Calculated properties

At the DFT (LDA) level, an atomically thin sheet of SnSSe shows an avg. NN distance r_NN of 2.603 Å, a height difference Δz between the highest and lowest atoms of 3.044 Å, an a-axis lattice constant of 3.687 Å and a Sn-site bond length averaged over the 6 nearest neighbours of 2.618 Å. According to DFT (PBE), Zn2MgO3 in Imm2 (+1.8% [001]/[100] shear strain) has an avg. NN distance r_NN of 1.989 Å, a minimum first-shell coordination distance d_min of O of 1.977 Å and a largest O–ligand distance in the first coordination shell of 2.013 Å. According to DFT (PBEsol), Sr2GaMnO5F in Pmmm (+3% shear strain between [100] and [001]) (remark: not the ground state) has an avg. NN distance r_NN of 2.039 Å, a minimum first-shell coordination distance d_min of Sr of 2.590 Å and a largest Sr–ligand distance in the first coordination shell of 2.821 Å. At the DFT (PBEsol) level, an atomically thin sheet of PtSnSe4 (+1.2% equibiaxial in-plane strain) shows an avg. NN distance r_NN of 2.547 Å, a height difference Δz between the highest and lowest atoms of 2.961 Å, a minimum first-shell coordination distance d_min of Pt of 2.514 Å and a largest Pt–ligand distance in the first coordination shell of 2.519 Å. At the DFT (PBE) level, cubic BaSnO3 in Pm-3m (+2.4% biaxial strain in the (110) plane, other dimensions held) shows an avg. NN distance r_NN of 2.285 Å, a minimum first-shell coordination distance d_min of Sn of 2.112 Å and a largest Sn–ligand distance in the first coordination shell of 2.137 Å. At the rVV10 level, Sc2Ge2Te5 in P-3m1 ((0001) in-plane biaxial strain of -3%, no out-of-plane cell relaxation) shows an avg. NN distance r_NN of 2.915 Å, a minimum first-shell coordination distance d_min of Ge of 2.966 Å and a largest Ge–ligand distance in the first coordination shell of 2.990 Å. According to DFT (PBEsol), NiPtGeSi in Pmc2_1 (+1.5% [001]/[100] shear strain) has an avg. NN distance r_NN of 2.338 Å, a minimum first-shell coordination distance d_min of Pt of 2.357 Å and a largest Pt–ligand distance in the first coordination shell of 2.853 Å. According to DFT (PBE), an atomically thin sheet of MoTiTe4 has an avg. NN distance r_NN of 2.756 Å, a height difference Δz between the highest and lowest atoms of 4.178 Å, an a-axis lattice constant of 3.360 Å, a lattice parameter b of 6.574 Å and a Ti-site bond length averaged over the 8 nearest neighbours of 2.859 Å. At the DFT (PBE) level, NbTaNa2O6 in R-3 (-3% uniaxial deformation along [0001], cell otherwise fixed) shows an avg. NN distance r_NN of 2.066 Å, a minimum first-shell coordination distance d_min of Ta of 1.985 Å and a largest Ta–ligand distance in the first coordination shell of 1.985 Å. According to DFT (PBE), Cs2Se in P63/mmc (on the lattice of Cs2S) has an avg. NN distance r_NN of 3.564 Å and a Se-site bond length averaged over the 3 nearest neighbours of 3.378 Å. According to DFT (r2SCAN), an atomically thin sheet of SnYSbS4 has an avg. NN distance r_NN of 2.747 Å, a height difference Δz between the highest and lowest atoms of 9.658 Å, an a-axis lattice constant of 4.002 Å and an Y-site bond length averaged over the 6 nearest neighbours of 2.770 Å. According to DFT (PBEsol), SnGa2BaO6 in R32 (in the BaAl2SnO6 lattice) has an avg. NN distance r_NN of 1.994 Å and a Ga-site bond length averaged over the 6 nearest neighbours of 1.960 Å. According to DFT (PBEsol), Zr2CaBaO6 in Imm2 (+3% [001]/[010] shear strain) has an avg. NN distance r_NN of 2.167 Å, a minimum first-shell coordination distance d_min of Zr of 2.066 Å and a largest Zr–ligand distance in the first coordination shell of 2.138 Å. At the r2SCAN+D3(BJ) level, chromium(II) iodide (CrI2) in P2_1 ((010) in-plane biaxial strain of +4.5%, no out-of-plane cell relaxation) shows an avg. NN distance r_NN of 2.777 Å, a minimum first-shell coordination distance d_min of I of 2.777 Å and a largest I–ligand distance in the first coordination shell of 2.787 Å. At the DFT (PBE) level, NbPb2LaO6 in Amm2 ((001) in-plane biaxial strain of +1.5%, no out-of-plane cell relaxation) shows an avg. NN distance r_NN of 2.094 Å, a minimum first-shell coordination distance d_min of O of 1.819 Å and a largest O–ligand distance in the first coordination shell of 2.786 Å. At the DFT (PBE) level, MoGeSi in Cmcm (+3.38% [100]/[010] shear strain) shows an avg. NN distance r_NN of 2.630 Å, a minimum first-shell coordination distance d_min of Ge of 2.626 Å and a largest Ge–ligand distance in the first coordination shell of 2.754 Å.